Calculations on Ga6AlAsSb6 (R3m, rhombohedral) with DFT-PBEsol yield a formation enthalpy of -0.13 eV/atom.